Relaxed structures from a DFT study of C on O's site in HfO2 (Pca21)

They can include metastable forms and reference structures, such as a clean host or a free molecule. Learned potentials proposed many of the starting structures, and made any amorphous part.

A periodic cell (CHf48O95, charge +1, net moment 1 μB), relaxed in HSE06:
144
Lattice="-5.2461 -10.0602 5.0588 -5.2461 5.0301 -10.1176 5.2461 -5.0301 -10.1176" pbc="T T T"
Hf -0.178 -1.12 -17.797
O -1.392 0.201 -16.446
C -1.643 -3.417 -16.084
O -0.799 -2.209 -16.016
O -3.014 -2.921 -15.81
Hf -2.467 -6.237 -15.19
Hf -2.469 -1.006 -15.105
Hf 0.197 -3.843 -15.004
O -3.835 -5.216 -13.916
O -1.197 -4.955 -13.88
O -3.839 -0.154 -13.872
O -1.222 0.211 -13.909
O -4.545 -7.897 -13.37
O -1.908 -7.258 -13.365
O -4.501 -2.84 -13.4
O -1.861 -2.181 -13.407
O 0.729 -2.846 -13.275
Hf -2.774 -3.859 -12.652
Hf -2.797 -8.898 -12.646
Hf -0.166 -6.253 -12.619
Hf -5.41 -6.218 -12.637
Hf 2.481 -3.855 -12.612
Hf -0.175 -1.146 -12.606
Hf -2.806 1.218 -12.599
O -4.061 -10.272 -11.388
O -1.416 -9.88 -11.384
O -4.023 -5.222 -11.391
O 1.215 -5.22 -11.367
O -1.405 -4.841 -11.374
O 3.857 -4.836 -11.385
O -4.042 -0.184 -11.36
O -1.413 0.189 -11.378
O -3.328 -2.855 -10.859
O -5.952 -2.192 -10.858
O -3.326 -7.901 -10.834
O -5.946 -7.195 -10.829
O -0.716 -7.212 -10.818
O 1.94 -2.875 -10.794
O -0.705 -2.158 -10.82
O -3.342 2.172 -10.821
Hf -2.458 -11.233 -10.11
Hf -5.056 -8.875 -10.121
Hf 0.151 -8.919 -10.138
Hf -2.452 -6.202 -10.111
Hf 2.776 -6.2 -10.138
Hf -5.077 -3.872 -10.125
Hf 0.164 -3.855 -10.11
Hf -2.467 -1.169 -10.096
Hf -5.09 1.175 -10.098
O -3.84 -5.226 -8.861
O -6.459 -4.864 -8.867
O -1.223 -4.839 -8.852
O 4.011 -4.795 -8.879
O -3.852 -10.257 -8.849
O -1.229 -9.864 -8.849
O 1.393 -5.218 -8.841
O -3.849 -0.187 -8.827
O -6.47 0.182 -8.798
O -1.221 0.192 -8.849
O 3.321 -7.155 -8.375
O -7.152 -2.229 -8.373
O -1.907 -12.227 -8.3
O -4.536 -7.896 -8.303
O 0.694 -7.9 -8.317
O -7.169 -7.192 -8.297
O -1.919 -7.189 -8.283
O -4.547 -2.883 -8.319
O 0.692 -2.863 -8.287
O -1.932 -2.176 -8.306
O -4.556 2.201 -8.33
Hf 2.442 -8.895 -7.744
Hf -0.162 -11.232 -7.593
Hf -2.788 -8.888 -7.583
Hf -5.409 -6.204 -7.589
Hf -0.165 -6.203 -7.597
Hf -8.042 -3.88 -7.608
Hf -2.792 -3.871 -7.587
Hf 2.441 -3.841 -7.595
Hf -5.429 -1.23 -7.576
Hf -0.197 -1.171 -7.584
Hf -2.849 1.193 -7.555
O -4.021 -10.245 -6.312
O 1.259 -10.184 -6.343
O -1.394 -9.873 -6.322
O -9.267 -5.231 -6.333
O -4.022 -5.223 -6.331
O 1.233 -5.245 -6.296
O -1.397 -4.854 -6.317
O -6.643 -4.831 -6.329
O -4.178 -0.13 -6.291
O -1.472 0.17 -6.317
O -0.687 -12.208 -5.77
O -3.302 -7.896 -5.768
O -5.952 -7.205 -5.781
O -0.598 -7.213 -5.767
O -8.575 -2.866 -5.797
O 1.919 -2.882 -5.764
O -3.35 -2.844 -5.805
O -0.72 -2.17 -5.769
O -5.95 -2.141 -5.762
O -3.359 2.2 -5.758
Hf 0.176 -13.907 -5.08
Hf -2.453 -11.234 -5.051
Hf -7.689 -6.201 -5.059
Hf -2.431 -6.217 -5.051
Hf -5.073 -3.869 -5.059
Hf -5.077 -8.887 -5.042
Hf 0.16 -8.936 -5.028
Hf 0.153 -3.84 -5.048
Hf -2.478 -1.185 -5.035
O -3.837 -10.252 -3.792
O -1.199 -9.873 -3.801
O -9.093 -5.211 -3.815
O -3.822 -5.229 -3.819
O -6.457 -4.864 -3.801
O -1.203 -4.854 -3.78
O -1.22 0.181 -3.792
O -3.818 -0.201 -3.746
O -4.541 -7.894 -3.255
O -1.904 -7.217 -3.252
O -4.527 -2.883 -3.257
O -1.918 -2.184 -3.255
O -1.927 -12.211 -3.228
O -7.182 -7.208 -3.246
O 0.701 -2.853 -3.247
Hf -2.805 -8.896 -2.525
Hf -5.425 -6.221 -2.533
Hf -0.166 -6.217 -2.51
Hf -2.788 -3.878 -2.525
Hf -0.172 -1.174 -2.529
O -4.057 -10.253 -1.267
O -1.416 -9.88 -1.275
O -4.04 -5.227 -1.3
O -1.415 -4.856 -1.239
O -3.349 -7.904 -0.736
O -5.965 -7.211 -0.724
O -3.34 -2.879 -0.713
O -0.717 -2.174 -0.735
Hf -2.457 -11.239 -0.002
Hf -5.099 -8.896 0.008
Hf -2.46 -6.249 -0.014
O -3.888 -5.306 1.205
O -3.841 -10.259 1.251
O -4.553 -7.918 1.822

A periodic cell (CHf48O95, charge +2), relaxed in HSE06:
144
Lattice="-5.2461 -10.0602 5.0588 -5.2461 5.0301 -10.1176 5.2461 -5.0301 -10.1176" pbc="T T T"
Hf -0.173 -1.193 -17.704
O -1.424 -4.819 -16.408
O -1.41 0.183 -16.429
O -0.731 -2.185 -15.879
Hf -2.438 -1.175 -15.155
Hf -2.456 -6.219 -15.147
Hf 0.17 -3.861 -15.142
O -3.84 -5.191 -13.918
O -3.81 -0.164 -13.884
O -1.194 0.185 -13.897
O -1.213 -4.841 -13.825
O -4.54 -7.888 -13.374
O -1.925 -7.205 -13.354
O -4.512 -2.851 -13.375
O 0.716 -2.863 -13.351
O -1.917 -2.186 -13.363
Hf -2.799 -8.914 -12.665
Hf -5.425 -6.22 -12.654
Hf -0.173 -6.228 -12.594
Hf -2.78 -3.867 -12.588
Hf 2.458 -3.86 -12.642
Hf -0.16 -1.189 -12.633
Hf -2.749 1.176 -12.618
O -4.04 -10.253 -11.386
O -1.415 -9.895 -11.398
O -4.038 -5.235 -11.401
O 1.224 -5.226 -11.369
O 3.846 -4.835 -11.379
O -4.022 -0.197 -11.391
O -1.387 0.175 -11.377
O -1.414 -4.851 -11.178
O -3.33 -7.912 -10.852
O -5.937 -7.199 -10.852
O -5.955 -2.163 -10.893
O -0.729 -7.237 -10.834
O -3.337 -2.864 -10.812
O 1.896 -2.873 -10.805
O -0.705 -2.185 -10.81
O -3.309 2.157 -10.829
Hf 0.174 -8.944 -10.177
Hf -5.108 -3.859 -10.172
Hf -2.464 -11.241 -10.112
Hf -5.086 -8.899 -10.119
Hf -2.504 -6.3 -10.087
Hf 2.816 -6.228 -10.121
Hf 0.226 -3.856 -10.094
Hf -2.468 -1.162 -10.114
Hf -5.062 1.176 -10.136
O -3.837 -10.235 -8.857
O -1.224 -9.854 -8.866
O -3.838 -5.169 -8.87
O -6.452 -4.828 -8.857
O -3.864 -0.176 -8.859
O -6.485 0.204 -8.892
O -1.227 0.211 -8.854
O 1.483 -5.252 -8.833
O 4.053 -4.848 -8.843
O 0.758 -8.002 -8.409
O -4.461 -7.833 -8.359
O -4.661 -2.788 -8.371
O -1.925 -12.216 -8.291
O -7.124 -7.206 -8.317
O 3.334 -7.224 -8.318
O -1.816 -7.101 -8.283
O 0.61 -2.944 -8.263
O -7.2 -2.137 -8.317
O -1.991 -2.074 -8.265
O -4.543 2.164 -8.314
C -1.14 -4.724 -8.142
Hf -0.164 -11.232 -7.595
Hf -2.772 -8.877 -7.613
Hf 2.467 -8.945 -7.632
Hf -5.406 -6.193 -7.585
Hf 2.482 -3.866 -7.581
Hf -8.037 -3.834 -7.584
Hf -3.033 -3.672 -7.603
Hf -0.196 -1.159 -7.58
Hf -5.467 -1.111 -7.581
Hf -2.809 1.171 -7.585
Hf 0.118 -6.433 -7.438
O -1.321 -4.76 -6.839
O -4.002 -10.254 -6.346
O 1.23 -10.232 -6.327
O -1.381 -9.836 -6.332
O -9.265 -5.215 -6.322
O -4.008 -5.203 -6.312
O 1.242 -5.149 -6.264
O -6.644 -4.838 -6.327
O -4.045 -0.185 -6.318
O -1.407 0.186 -6.321
O 1.786 -7.758 -5.95
O -0.712 -12.216 -5.773
O -3.334 -7.926 -5.801
O -5.94 -7.209 -5.796
O -8.577 -2.855 -5.769
O 1.954 -2.813 -5.788
O -5.969 -2.162 -5.786
O -0.722 -2.19 -5.783
O -3.345 2.165 -5.768
O -0.75 -7.156 -5.695
O -3.362 -2.844 -5.727
Hf 0.17 -13.916 -5.057
Hf -2.441 -11.217 -5.075
Hf -5.089 -8.912 -5.067
Hf -7.698 -6.204 -5.062
Hf 0.176 -8.906 -5.038
Hf -2.546 -6.299 -4.972
Hf -5.111 -3.852 -5.036
Hf 0.276 -3.746 -4.987
Hf -2.456 -1.152 -5.044
O -1.229 -4.855 -4.011
O -3.866 -10.284 -3.801
O -1.236 -9.864 -3.8
O -9.086 -5.229 -3.802
O -3.871 -5.216 -3.787
O -6.477 -4.848 -3.795
O -3.835 -0.191 -3.78
O -1.226 0.197 -3.79
O -1.948 -12.227 -3.261
O -4.52 -7.884 -3.291
O -7.167 -7.206 -3.25
O -1.89 -2.174 -3.258
O -1.948 -7.19 -3.219
O -4.56 -2.858 -3.236
O 0.747 -2.837 -3.227
Hf -0.159 -6.182 -2.576
Hf -2.799 -3.839 -2.558
Hf -2.821 -8.917 -2.522
Hf -5.436 -6.227 -2.531
Hf -0.165 -1.138 -2.515
O -1.384 -4.829 -1.356
O -4.041 -10.246 -1.271
O -1.408 -9.869 -1.276
O -4.012 -5.247 -1.295
O -3.327 -2.871 -0.763
O -3.334 -7.908 -0.72
O -5.955 -7.204 -0.715
O -0.684 -2.163 -0.728
Hf -2.429 -11.207 0.015
Hf -5.078 -8.884 0.013
Hf -2.448 -6.216 -0.05
O -3.85 -5.284 1.232
O -3.832 -10.248 1.265
O -4.563 -7.915 1.835

A periodic cell (CHf48O95), relaxed in HSE06:
144
Lattice="-5.2461 -10.0602 5.0588 -5.2461 5.0301 -10.1176 5.2461 -5.0301 -10.1176" pbc="T T T"
Hf -0.159 -1.179 -17.695
O -1.407 -4.833 -16.421
O -1.384 0.192 -16.43
O -0.707 -2.18 -15.877
Hf -2.446 -6.212 -15.151
Hf -2.436 -1.176 -15.17
Hf 0.175 -3.865 -15.141
O -3.832 -5.198 -13.92
O -3.838 -0.181 -13.917
O -1.218 0.185 -13.899
O -1.215 -4.838 -13.846
O -4.527 -7.881 -13.353
O -1.917 -7.196 -13.353
O -4.531 -2.855 -13.357
O 0.7 -2.87 -13.342
O -1.93 -2.177 -13.344
Hf -2.795 -8.87 -12.609
Hf -5.403 -6.196 -12.639
Hf -0.175 -6.211 -12.581
Hf -2.787 -3.873 -12.587
Hf 2.44 -3.861 -12.608
Hf -0.183 -1.192 -12.621
Hf -2.783 1.165 -12.645
O -4.025 -10.251 -11.373
O -1.405 -9.887 -11.385
O -4.046 -5.192 -11.399
O 1.222 -5.234 -11.35
O 3.853 -4.843 -11.376
O -4.034 -0.195 -11.404
O -1.407 0.192 -11.377
O -1.409 -4.848 -11.241
O -5.972 -2.158 -10.909
O -3.319 -7.894 -10.781
O -5.938 -7.178 -10.821
O -0.707 -7.228 -10.812
O -3.34 -2.864 -10.79
O 1.938 -2.868 -10.797
O -0.713 -2.165 -10.787
O -3.318 2.169 -10.843
Hf -5.13 -3.859 -10.171
Hf -2.456 -11.248 -10.107
Hf -5.064 -8.874 -10.102
Hf 0.173 -8.935 -10.149
Hf 2.809 -6.221 -10.123
Hf -2.462 -1.166 -10.103
Hf -5.063 1.178 -10.141
Hf 0.164 -3.864 -10.01
Hf -2.416 -6.2 -9.937
O -1.213 -9.906 -8.861
O -3.977 -5.231 -8.876
O -6.515 -4.812 -8.861
O -3.867 -0.166 -8.865
O -6.479 0.203 -8.894
O -1.226 0.227 -8.854
O -3.854 -10.275 -8.85
O 1.489 -5.231 -8.832
O 4.062 -4.848 -8.846
C -1.226 -4.753 -8.521
O 0.757 -7.983 -8.378
O -4.647 -2.803 -8.377
O -1.927 -12.238 -8.287
O -4.537 -7.902 -8.273
O -7.165 -7.195 -8.305
O 3.337 -7.213 -8.303
O 0.758 -2.813 -8.256
O -7.196 -2.138 -8.315
O -4.54 2.174 -8.319
O -1.865 -7.301 -8.246
O -2.001 -2.037 -8.229
Hf -2.979 -3.758 -7.665
Hf -0.164 -11.246 -7.584
Hf -2.8 -8.946 -7.585
Hf 2.466 -8.924 -7.61
Hf -0.012 -6.335 -7.574
Hf -5.446 -6.204 -7.596
Hf 2.494 -3.855 -7.587
Hf -8.045 -3.841 -7.592
Hf -0.192 -1.162 -7.582
Hf -5.451 -1.13 -7.591
Hf -2.804 1.171 -7.585
O -1.256 -4.723 -6.922
O -4.033 -10.277 -6.315
O 1.226 -10.245 -6.329
O -1.39 -9.862 -6.316
O -9.266 -5.217 -6.32
O -3.997 -5.221 -6.34
O 1.265 -5.211 -6.308
O -6.642 -4.835 -6.327
O -4.037 -0.193 -6.321
O -1.411 0.211 -6.312
O -0.689 -12.223 -5.764
O -3.322 -7.937 -5.757
O 1.881 -7.855 -5.839
O -5.94 -7.188 -5.76
O -8.564 -2.856 -5.768
O 1.968 -2.851 -5.768
O -5.95 -2.166 -5.785
O -0.692 -2.141 -5.751
O -3.341 2.161 -5.768
O -0.701 -7.131 -5.728
O -3.321 -2.88 -5.742
Hf -5.088 -8.9 -5.059
Hf -2.501 -6.253 -5.084
Hf 0.248 -3.797 -5.089
Hf -2.457 -1.165 -5.053
Hf 0.182 -13.916 -5.047
Hf -2.446 -11.24 -5.043
Hf 0.182 -8.884 -5.048
Hf -7.7 -6.194 -5.05
Hf -5.087 -3.858 -5.049
O -1.238 -4.833 -4.025
O -3.84 -10.238 -3.796
O -1.212 -9.851 -3.787
O -9.072 -5.208 -3.783
O -3.855 -5.23 -3.815
O -6.466 -4.837 -3.792
O -3.841 -0.195 -3.778
O -1.226 0.188 -3.788
O -1.95 -7.169 -3.272
O 0.71 -2.866 -3.264
O -1.89 -12.221 -3.245
O -4.548 -7.892 -3.249
O -7.178 -7.193 -3.238
O -4.562 -2.861 -3.238
O -1.914 -2.165 -3.244
Hf -0.177 -6.178 -2.6
Hf -2.809 -3.845 -2.569
Hf -2.808 -8.882 -2.537
Hf -5.432 -6.214 -2.536
Hf -0.168 -1.162 -2.532
O -1.392 -4.827 -1.363
O -4.033 -10.244 -1.267
O -1.421 -9.866 -1.276
O -4.017 -5.239 -1.296
O -3.335 -7.898 -0.715
O -5.953 -7.2 -0.713
O -3.318 -2.88 -0.75
O -0.689 -2.165 -0.726
Hf -2.453 -11.207 0.003
Hf -5.089 -8.892 0.006
Hf -2.451 -6.205 -0.045
O -3.841 -5.272 1.24
O -3.855 -10.257 1.266
O -4.558 -7.915 1.828

A periodic cell (CHf48O95, charge +1, net moment 1 μB), relaxed in HSE06:
144
Lattice="-5.2461 -10.0602 5.0588 -5.2461 5.0301 -10.1176 5.2461 -5.0301 -10.1176" pbc="T T T"
Hf -0.18 -1.181 -17.716
O -1.377 0.24 -16.451
O -1.436 -4.809 -16.44
O -0.806 -2.192 -15.922
Hf -2.429 -6.23 -15.184
Hf 0.148 -3.856 -15.179
Hf -2.408 -1.057 -15.175
O -3.833 -5.298 -13.889
O -1.231 -4.844 -13.914
O -3.848 -0.185 -13.916
O -1.199 0.244 -13.89
O -1.905 -7.225 -13.381
O 0.694 -2.853 -13.38
O -1.923 -2.146 -13.39
O -4.555 -7.923 -13.33
O -4.569 -2.944 -13.304
Hf 2.441 -3.87 -12.662
Hf -2.796 -8.898 -12.646
Hf -5.42 -6.25 -12.57
Hf -0.18 -6.2 -12.644
Hf -2.799 -3.835 -12.644
Hf -0.17 -1.161 -12.641
Hf -2.795 1.185 -12.628
O -4.036 -10.265 -11.376
O -1.42 -9.88 -11.377
O -4.019 -5.224 -11.359
O 1.216 -5.217 -11.398
O -1.41 -4.839 -11.381
O 3.84 -4.834 -11.393
O -4.032 -0.191 -11.389
O -1.405 0.196 -11.378
O 1.915 -2.86 -10.863
O -0.706 -2.158 -10.854
O -3.314 -7.888 -10.828
O -5.942 -7.188 -10.783
O -0.706 -7.193 -10.839
O -3.32 -2.855 -10.833
O -5.956 -2.176 -10.841
O -3.323 2.163 -10.826
Hf -2.469 -11.239 -10.114
Hf -5.043 -8.878 -10.106
Hf 0.164 -8.892 -10.136
Hf -2.439 -6.197 -10.098
Hf 2.806 -6.211 -10.132
Hf -5.066 -3.854 -10.107
Hf 0.166 -3.84 -10.146
Hf -2.454 -1.167 -10.116
Hf -5.081 1.17 -10.124
O -3.838 -10.246 -8.85
O 1.418 -5.208 -8.88
O 4.027 -4.858 -8.861
O -1.201 -4.807 -8.856
O -3.842 -0.188 -8.859
O -6.468 0.184 -8.866
O -1.205 0.199 -8.861
O -1.216 -9.876 -8.849
O -3.818 -5.216 -8.827
O -6.45 -4.826 -8.831
O 0.741 -7.879 -8.399
O 0.721 -2.831 -8.355
O -1.924 -12.238 -8.309
O -4.501 -7.872 -8.295
O -7.166 -7.177 -8.268
O -1.845 -7.198 -8.274
O 3.342 -7.224 -8.348
O -4.525 -2.859 -8.297
O -7.168 -2.168 -8.304
O -1.921 -2.168 -8.31
O -4.545 2.166 -8.314
Hf -0.072 -6.153 -7.674
Hf -0.184 -11.264 -7.606
Hf -2.772 -8.875 -7.596
Hf 2.428 -8.902 -7.621
Hf -5.415 -6.196 -7.579
Hf -8.035 -3.859 -7.576
Hf -2.779 -3.863 -7.564
Hf 2.447 -3.832 -7.587
Hf -5.417 -1.17 -7.606
Hf -0.177 -1.174 -7.597
Hf -2.806 1.172 -7.587
O 1.193 -5.065 -6.368
O 1.247 -10.345 -6.339
O -4.022 -10.226 -6.323
O -1.4 -9.879 -6.301
O -9.28 -5.227 -6.322
O -4.065 -5.2 -6.298
O -1.42 -5.03 -6.318
O -6.661 -4.839 -6.309
O -4.048 -0.192 -6.329
O -1.42 0.181 -6.328
O 0.055 -7.313 -5.853
O -0.7 -12.216 -5.755
O -3.204 -7.871 -5.777
C 1.442 -7.624 -5.831
O -5.918 -7.195 -5.764
O -8.564 -2.892 -5.751
O -3.317 -2.887 -5.759
O 1.923 -2.818 -5.766
O -5.944 -2.154 -5.794
O -0.736 -2.21 -5.823
O -3.364 2.175 -5.786
Hf -5.062 -8.885 -5.052
Hf -7.698 -6.207 -5.053
Hf -2.467 -1.173 -5.064
Hf 0.169 -13.923 -5.049
Hf -2.479 -11.261 -5.04
Hf 0.155 -9.185 -4.988
Hf -2.569 -6.134 -4.98
Hf -5.107 -3.834 -5.046
Hf 0.164 -3.837 -5.039
O -3.842 -10.237 -3.792
O -9.086 -5.232 -3.794
O -3.866 -5.194 -3.775
O -6.466 -4.851 -3.785
O -1.231 -4.849 -3.801
O -3.854 -0.188 -3.811
O -1.224 0.186 -3.808
O -1.261 -9.939 -3.715
O -4.507 -7.859 -3.274
O -1.874 -7.235 -3.331
O 0.71 -2.85 -3.251
O -1.911 -2.164 -3.265
O -1.912 -12.242 -3.241
O -7.164 -7.208 -3.244
O -4.54 -2.85 -3.249
Hf -2.791 -8.895 -2.515
Hf -5.438 -6.214 -2.51
Hf -0.156 -6.235 -2.535
Hf -2.786 -3.829 -2.512
Hf -0.169 -1.16 -2.53
O -4.045 -10.241 -1.268
O -4.034 -5.224 -1.271
O -1.407 -4.857 -1.278
O -1.412 -9.87 -1.23
O -3.338 -7.884 -0.733
O -5.969 -7.21 -0.718
O -3.327 -2.86 -0.745
O -0.708 -2.178 -0.746
Hf -2.457 -11.219 0.032
Hf -5.082 -8.892 -0.002
Hf -2.453 -6.207 -0.006
O -3.843 -10.239 1.267
O -3.846 -5.224 1.254
O -4.543 -7.9 1.81

A periodic cell (CHf48O95, charge -1, net moment 1 μB), relaxed in HSE06:
144
Lattice="-5.2461 -10.0602 5.0588 -5.2461 5.0301 -10.1176 5.2461 -5.0301 -10.1176" pbc="T T T"
Hf -0.167 -1.174 -17.703
O -1.393 -4.822 -16.463
O -1.373 0.227 -16.458
O -0.633 -2.111 -15.857
C -3.299 -2.884 -15.837
Hf -2.465 -6.184 -15.202
Hf 0.162 -3.844 -15.188
Hf -2.428 -1.114 -15.151
O -3.869 -5.264 -13.911
O -1.233 -4.828 -13.931
O -3.847 -0.181 -13.893
O -1.177 0.241 -13.875
O -1.923 -7.191 -13.374
O 0.694 -2.867 -13.357
O -4.555 -7.91 -13.349
O -1.924 -2.112 -13.285
O -4.624 -2.928 -13.241
Hf -2.792 -8.879 -12.656
Hf -0.185 -6.193 -12.66
Hf -2.819 -3.832 -12.689
Hf -5.419 -6.204 -12.639
Hf 2.445 -3.859 -12.65
Hf -0.163 -1.168 -12.634
Hf -2.789 1.177 -12.632
O -4.005 -10.246 -11.39
O -1.399 -9.871 -11.399
O -4.019 -5.225 -11.385
O 1.211 -5.224 -11.391
O -1.409 -4.823 -11.4
O 3.837 -4.849 -11.393
O -4.032 -0.188 -11.375
O -1.405 0.197 -11.366
O -0.708 -7.194 -10.856
O -3.314 -7.889 -10.837
O -5.938 -7.184 -10.812
O -3.311 -2.87 -10.819
O 1.918 -2.869 -10.838
O -5.951 -2.159 -10.81
O -0.68 -2.151 -10.801
O -3.32 2.166 -10.825
Hf -2.453 -11.231 -10.126
Hf -5.058 -8.883 -10.12
Hf 0.167 -8.895 -10.144
Hf -2.443 -6.191 -10.127
Hf 2.801 -6.214 -10.125
Hf -5.065 -3.855 -10.129
Hf 0.171 -3.862 -10.119
Hf -2.448 -1.179 -10.115
Hf -5.08 1.171 -10.111
O -3.83 -10.248 -8.856
O -1.225 -9.863 -8.869
O -3.831 -5.217 -8.859
O 1.418 -5.227 -8.856
O -6.454 -4.835 -8.853
O -1.204 -4.848 -8.855
O 4.03 -4.85 -8.864
O -3.825 -0.19 -8.853
O -6.437 0.151 -8.881
O -1.213 0.191 -8.847
O 0.703 -7.88 -8.363
O 3.375 -7.225 -8.369
O -1.93 -12.236 -8.318
O -4.524 -7.879 -8.306
O -7.169 -7.184 -8.287
O -1.91 -7.194 -8.304
O -4.541 -2.865 -8.305
O 0.706 -2.868 -8.303
O -7.179 -2.167 -8.29
O -1.917 -2.168 -8.296
O -4.532 2.163 -8.299
Hf -0.179 -11.241 -7.605
Hf -2.786 -8.882 -7.591
Hf 2.423 -8.863 -7.604
Hf -5.411 -6.2 -7.59
Hf -0.152 -6.218 -7.572
Hf -8.04 -3.857 -7.58
Hf -2.79 -3.861 -7.589
Hf 2.454 -3.863 -7.589
Hf -5.414 -1.172 -7.594
Hf -0.166 -1.177 -7.59
Hf -2.787 1.17 -7.589
O 1.215 -10.364 -6.345
O -4.024 -10.243 -6.322
O -1.41 -9.891 -6.338
O -9.277 -5.23 -6.328
O -4.028 -5.217 -6.331
O 1.214 -5.192 -6.318
O -6.648 -4.841 -6.327
O -1.405 -4.842 -6.327
O -4.025 -0.19 -6.33
O -1.399 0.189 -6.326
O -0.717 -12.248 -5.779
O -3.323 -7.894 -5.772
O -5.942 -7.194 -5.774
O -0.702 -7.207 -5.774
O -3.326 -2.862 -5.78
O 1.928 -2.858 -5.768
O -5.953 -2.16 -5.781
O -0.701 -2.166 -5.775
O -3.308 2.157 -5.774
O -8.558 -2.895 -5.748
Hf 0.17 -13.919 -5.056
Hf -2.452 -11.24 -5.055
Hf -5.075 -8.889 -5.055
Hf 0.177 -8.926 -5.061
Hf -7.696 -6.201 -5.06
Hf -2.446 -6.206 -5.059
Hf -5.078 -3.849 -5.065
Hf -2.454 -1.168 -5.064
Hf 0.172 -3.852 -5.05
O -3.851 -10.259 -3.796
O -1.259 -9.9 -3.772
O -9.083 -5.228 -3.797
O -3.844 -5.218 -3.81
O -6.462 -4.839 -3.804
O -1.218 -4.842 -3.801
O -3.847 -0.187 -3.804
O -1.22 0.189 -3.803
O -4.546 -2.858 -3.257
O -1.919 -2.169 -3.26
O -1.919 -12.245 -3.245
O -4.542 -7.899 -3.244
O -7.161 -7.197 -3.25
O -1.939 -7.189 -3.24
O 0.711 -2.855 -3.247
Hf -2.79 -8.896 -2.53
Hf -5.414 -6.204 -2.539
Hf -0.176 -6.212 -2.516
Hf -2.793 -3.859 -2.541
Hf -0.172 -1.171 -2.536
O -4.026 -10.252 -1.268
O -1.403 -9.868 -1.256
O -4.025 -5.223 -1.289
O -1.413 -4.841 -1.276
O -3.323 -7.899 -0.71
O -5.941 -7.193 -0.719
O -3.328 -2.867 -0.74
O -0.698 -2.178 -0.745
Hf -2.446 -11.232 0.01
Hf -5.072 -8.887 -0.001
Hf -2.454 -6.201 0.005
O -3.873 -5.237 1.233
O -3.837 -10.249 1.26
O -4.55 -7.911 1.82
